First-principles data

HSE06 gives Sn2LiNa3O6 [P1] (remark: doubtful: it includes the strain energy of another functional's geometry) an energy relative to the composition-weighted average of Na2SnO3 and Li2SnO3 in their C2/c forms of 18.12 meV atom⁻¹.